Computed values

## ScBN2 (space group P3m1), constrained to the AlBN2 lattice
PBE results
mean distance to the nearest neighbour: 1.643 Å
mean distance from the Sc site to its 4 nearest neighbours: 1.895 Å

## TaNb2C3 (space group P3m1), constrained to the TaNb2N3 lattice
PBEsol results
mean distance to the nearest neighbour: 2.038 Å
mean distance from the C site to its 4 nearest neighbours: 2.047 Å

## Ta3TiVC5 (space group I4mm), ε = +2.25% along [001], all other strain components zero
PBE results
mean distance to the nearest neighbour: 2.195 Å
shortest distance from V to its first shell of neighbours: 2.201 Å
longest distance from V to its first shell of neighbours: 2.213 Å

## In2Ga2SSe3, two-dimensional crystal, strained -1.5% along both in-plane axes
PBEsol results
mean distance to the nearest neighbour: 2.444 Å
height between the outermost atoms: 5.217 Å
shortest distance from In to its first shell of neighbours: 2.543 Å
longest distance from In to its first shell of neighbours: 2.635 Å

## In3GaTe4 (space group I422), +3% biaxial strain in the (001) plane, other dimensions held
r2SCAN results
mean distance to the nearest neighbour: 3.027 Å
shortest distance from Te to its first shell of neighbours: 2.838 Å
longest distance from Te to its first shell of neighbours: 2.838 Å

## ScInS3, two-dimensional crystal, constrained to the ScInSe3 lattice
PBE results
mean distance to the nearest neighbour: 2.504 Å
height between the outermost atoms: 6.042 Å
mean distance from the S site to its first shell of neighbours: 2.612 Å

## MoW (space group P3m1), on the lattice of TiW
r2SCAN results
mean distance to the nearest neighbour: 2.799 Å
mean distance from the Mo site to its 12 nearest neighbours: 2.867 Å

## VTe2, two-dimensional crystal
PBE results
mean distance to the nearest neighbour: 2.705 Å
height between the outermost atoms: 3.472 Å
lattice constant a: 3.592 Å
mean distance from the V site to its 6 nearest neighbours: 2.705 Å

## WMoSe4, two-dimensional crystal, strained +1% along both in-plane axes
PBE results
mean distance to the nearest neighbour: 2.549 Å
height between the outermost atoms: 3.325 Å
shortest distance from Mo to its first shell of neighbours: 2.550 Å
longest distance from Mo to its first shell of neighbours: 2.555 Å

## HfSnSe2Te2 (space group P2/m), on the lattice of HfPtSe2Te2
rVV10 results
mean distance to the nearest neighbour: 2.782 Å
mean distance from the Sn site to its 6 nearest neighbours: 2.892 Å

## A-La2O3, -3% equibiaxial strain in (0001), other strain components zero
PBEsol results
mean distance to the nearest neighbour: 2.360 Å
shortest distance from O to its first shell of neighbours: 2.292 Å
longest distance from O to its first shell of neighbours: 2.633 Å

## TaFeGe (space group P-62m), constrained to the CrFeGe lattice
PBEsol results
mean distance to the nearest neighbour: 2.376 Å
mean distance from the Ta site to its 11 nearest neighbours: 2.639 Å